Computed values

formula; symmetry; system; functional; result; measured
Co3Cu3Sn2; Pmmm; -; BLYP; net magnetic moment μ 0.11 μB/atom; -
A15 Mo3Al; Pm-3n, cubic; -; r²SCAN; "length of lattice vector a 4.950 Å; D_calc 8.619 g/cm^3; average distance from each atom to its closest neighbor 2.548 Å; min. Mo–1NN distance 2.475 Å; distance from Mo to its farthest first-shell neighbor 3.031 Å"; a = 4.95 Å (A15), density = 8.2 g/cm³
Au2CdGeTe4; Amm2, orthorhombic; -; DFT-LDA; calculated energy gap 0.00 eV; -
LiNbO3-type ZnSnO3; R3c, rhombohedral; under biaxial strain of +1.5% in the (11-20) plane, other dimensions fixed; PBE0; calculated smallest direct gap 3.575 eV; unstrained ZnSnO3 (R3c): band gap = 3.4 eV
MgSiO3 post-perovskite; -; -; r²SCAN; "Hill-averaged shear modulus G_H 129.7 GPa; aggregate Young's modulus Y (VRH) 326.7 GPa; ν (Hill average) 0.260; polycrystalline longitudinal elastic wave velocity v_l 9.856 km/s; transverse acoustic velocity v_T in polycrystalline form 5.614 km/s"; "MgSiO3 (enstatite, Pbca): Poisson's ratio = 0.22; MgSiO3 (perovskite, Pnma): shear modulus = 175 GPa (298 K), longitudinal speed of sound = 10.94 km/s (298 K), transverse speed of sound = 6.69 km/s (298 K, isotropic average); MgSiO3 (phase not stated): Young's modulus = 90 GPa (ceramic)"
Co4N; Pm-3m, cubic; (001)-plane biaxial strain: +0.75%; r²SCAN; net magnetic moment μ 1.35 μB/atom; -
Rb2CdGeO4; I-4, tetragonal; -; HSE; calculated energy gap 4.02 eV; -
ordered Sr0.2Ca0.8Ag; P4/mmm, tetragonal; -; r²SCAN+SOC; electronic density of states near the Fermi level (within about 0.2 eV) 0.680 states/eV per atom; -